1. CaEuFe4Si4 (space group Cmmm): PET-OMat-S (machine-learned potential) formation energy from the elements -0.48 eV/atom
2. ordered ZrSe0.75S0.25 (space group C2, No. 5): SevenNet-0+D3(BJ) (machine-learned potential) formation energy from the elements -1.36 eV/atom
3. Mg5 S5 Se1 Sr1 (space group P1, No. 1): PET-OMAD-S (machine-learned potential) formation energy from the elements -1.53 eV/atom
4. Al1 Ga3 Ge2 La2 Pd2 (space group C2, No. 5): r²SCAN formation energy from the elements -0.78 eV/atom
5. CuAg3Hg2Sn2S4Se4 (space group P1): LDA (remark: doubtful: it includes the strain energy of another functional's geometry) formation energy from the elements -0.24 eV/atom
6. SrZrSe3 (space group Pnma): r²SCAN+D3(BJ) (remark: doubtful: it includes the strain energy of another functional's geometry) formation energy from the elements -1.91 eV/atom
7. Ca1 O6 Pb2 Ru1 (space group P21/c, No. 14): GGA-PBEsol (remark: doubtful) formation energy from the elements -1.54 eV/atom
8. Se8 V3 W1 (space group Cm, No. 8): r²SCAN+D3(BJ) formation energy from the elements -0.76 eV/atom
9. Al1 Au4 Mg1 Zn2 (space group R-3m, No. 166): GGA-PBEsol formation energy from the elements -0.37 eV/atom
10. Al5 As5 In2 P2 (space group R3m, No. 160): PET-MAD-S 1.6 (machine-learned potential) formation energy from the elements -0.55 eV/atom
11. In5 Ni1 Pd4 (space group P4/mmm, No. 123): GGA-PBEsol formation energy from the elements -0.44 eV/atom
12. Al1 In3 Sc1 Te6 Y1 (space group C2, No. 5): HSE (remark: doubtful: it includes the strain energy of another functional's geometry) formation energy from the elements -0.81 eV/atom